Calculated properties

formula & case & theory & remark & (+3/+2) charge transition level above the VBM of amorphous InGa$_3$Zn$_2$O$_8$ [eV] \\
\hline
O-site N near the a-Al$_2$O$_3$/a-InGa$_3$Zn$_2$O$_8$ interface & depth in a-InGa$_3$Zn$_2$O$_8$ = 6.3 Å, relative to interface 1 & HISS & one site in one model; one charge is only metastable; includes a wider rearrangement of the stack; an unsure charge correction; its depth differs with its charge; the same calculation in HSE06 missed its lab check & 4.94 \\